Calculated properties

compound & case & method & remark & result \\
\hline
pristine anatase TiO$_2$(101) & ordered monolayer of the thiol C12H10S (R-SH → RS* + H*, R = biphenyl-4-yl, H* on a surface anion), Γ = 5.17 molecules nm⁻², 2/cell & rev-vdW-DF2 & - & average number of bonds to the surface 1 per molecule; avg. bond length, adsorbate S to substrate Ti 2.45 Å \\
InGaZnO$_4$ (amorphous) & O atom (bonded to 1 In and 3 Zn at 1.94 to 2.13 Å), melt-quench model no. 7, without defects & r²SCAN with semicore states & such values missed their lab check; a learned potential made the glass; the sign means little, as η is near 1 & ¹⁷O C_Q 1.25 MHz \\
anatase TiO$_2$:Al,H (2 Al replacing Ti, 2 interstitial H, 8-formula-unit cell) & most stable arrangement identified, P21 cell fully relaxed at 0 GPa & DD-PBE0 on r²SCAN+rVV10 geometries & not checked against measurements & calculated bandgap energy 3.82 eV \\
SiH4 adsorbed on bare θ-TaN(0001), ending in Ta & coverage 1.12 per nm², intact & r²SCAN+rVV10 & the surface is metastable, as it has a lower form; at best metastable, as a reacted form is lower in r2SCAN+rVV10 & q$_{ads}$ (Bader, net) -1.04 e; ΔΦ$_{ads}$ -0.31 eV \\
slab model of the antipolar orthorhombic Pbca HfO$_2$ (201) surface (free-standing, 5 cation layers) & indices based on a 10.0 × 5.2 × 5.0 Å unit cell, bare surfaces & r²SCAN+rVV10 & not checked against measurements; it may have no barrier to the lower form; only metastable & average Bader charge per cation in cation layer 1 from the higher-E$_{vac}$ surface 2.58 e; average Bader charge per cation in cation layer 2 from the higher-E$_{vac}$ surface 2.64 e; average Bader charge per cation in cation layer 3 from the higher-E$_{vac}$ surface 2.66 e; average Bader charge per cation in cation layer 4 from the higher-E$_{vac}$ surface 2.64 e; average Bader charge per cation in cation layer 5 from the higher-E$_{vac}$ surface 2.58 e \\
wurtzite GaN & Si$_{N}$, total spin moment of 0 μB in the +3 charge state and 1 μB in the +2 charge state & hybrid DFT (HSE06) & it has rearranged away from the named sites; one charge is never the lowest (negative U); the same atoms are lower as another defect; such energies were too low in their lab check & photon energy of vertical emission on electron capture at charge +3, if radiative 1.09 eV; vertical excitation energy from the defect level to the CBM, initial charge state +2 2.36 eV; vertical luminescence energy for valence-band hole capture, initial defect charge +2 0.85 eV; optical ionization energy (vertical) for hole detrapping from charge +3 2.12 eV \\
hydroxylated low-cristobalite SiO$_2$(101) with 4.9 non-geminal silanols per nm² & etch step (*O)2SiF2 + HF(g) → (*O)SiF3 + *OH (HF breaking the Si-O back bond; once the site has reacted with 1 HF), 1.63 nm² slab cell & r²SCAN+rVV10 & this method missed its lab check on barriers; a higher saddle may lie on the way & activation energy from the adsorbed state 1.37 eV; ΔE$_{TS}$ (relative to the separated reactants) 0.70 eV; reverse barrier 1.03 eV \\
amorphous oxide of Ga and Zn in the atomic ratio 1:1 & O atom (bonded to 3 Zn; 3.37 Å from the defect) at an O vacancy (charge +2; the missing O was bonded to 1 Ga and 3 Zn; nearest metals Zn at 2.0 Å, Zn at 2.3 Å, Zn at 2.5 Å, Ga at 3.2 Å and Ga at 3.2 Å) & DFT (r2SCAN) & such values missed their lab check; a learned potential made the glass; includes a lasting rearrangement of the glass & ¹⁷O C_Q 3.99 MHz; quadrupolar asymmetry 0.17 \\